Al3InO4 in Amm2 was studied in r2SCAN (remark: doubtful: the cell and its end members may not have kept one structure), where its energy of mixing from InO and AlO in the I4/mmm structure equals -20.70 meV/atom.